First-principles data

The (112̄0) surface of PdNiF₆ [R3̄, rhombohedral] (film 4.9 angstroms in thickness) was studied in HSE06 hybrid DFT, where its highest spin moment of any atom equals 1.763 μ_B. Within HISS, the (110) surface of Lu₂Zr₂O₇ [C2/m, monoclinic] (film 10.9 angstroms in thickness) is found to have a theoretical bandgap energy of 5.75 eV. A neutral native barium interstitial (Baᵢ) in BaCrSeO₆ [C2, monoclinic] (27 atoms per supercell, pure elements as reference) was studied in r2SCAN meta-GGA, where its energy of formation equals -2.39 eV. Within HSE06 hybrid DFT, Hf₂RuGe₂ [P4/mbm, tetragonal] is found to have a D(E) averaged from about 0.4 eV below to about 0.4 eV above E_F of 0.271 states/eV per atom. Within HSE06 hybrid DFT, Mn₄AlFeCo₂C₈ [C2, monoclinic] is found to have a D(E) averaged from about 0.4 eV below to about 0.4 eV above E_F of 0.260 states/eV per atom and a spin polarisation in the vicinity of the Fermi level of 22.55 %. Within DFT (PBEsol), Sr₈MgIn₂ [Immm, orthorhombic] is found to have a V/N of 39.9 Å3/atom. Within SOGGA, Cd₇S₄Se₂Te [R3m, rhombohedral] is found to have a theoretical ε(lowest unoccupied) − ε(highest occupied) of 0.000 eV. Within rev-vdW-DF2, Sn₃SiGe₂N₈ [Cm, monoclinic] (remark: doubtful: it includes the strain energy of another functional's geometry) is found to have a heat of formation of -0.07 eV per atom. Within HSE12s, Cu3Al [P63/mmc] is found to have a theoretical bandgap energy of 0.00 eV. The (112̄0) surface of InAl₄P₄As [R3m, rhombohedral] (film 5.9 angstroms in thickness) was studied in HISS, where its theoretical direct band gap equals 1.394 eV. Within MS1, neutral zinc on the carbon site (ZnC) in Nb₄ZnAlC₂ [P6̄m2, hexagonal] (32 atoms per supercell, pure elements as reference) (remark: doubtful: it includes the strain energy of another functional's geometry) is found to have an energy of formation of 5.11 eV. The (112̄0) surface of La₂ZnPtO₆ [R3̄, rhombohedral] (film 11.4 angstroms in thickness) was studied in DFT (PBEsol), where its VBM depth below vacuum equals 5.49 eV. Ba₆TiO₈ [Fm3̄m, cubic] was studied in rigid-ion Morse (force field), where its B_0 equals 60 GPa. Within vdW-DF-cx, the (010) surface of Mg₅Rh₆Sn [Cmmm, orthorhombic] (film 6.6 angstroms in thickness) is found to have a vacuum work function of 4.45 eV. Within DFT (PBEsol), KAl2NbO6 [C2/c] is found to have a cell parameter a of 8.810 Å, a cell parameter along the b axis of 11.53 Å, a c-axis lattice parameter of 6.156 Å, a D_calc of 3.263 g cm⁻³, an average distance from each atom to its closest neighbor of 1.911 Å and a lattice parameter β (conventional cell) of 113.3 degrees. Within DFT (PBEsol), Cu₃SbTe₄ [Fmm2, orthorhombic] is found to have a D(E) averaged from about 0.4 eV below to about 0.4 eV above E_F of 0.391 states/eV per atom.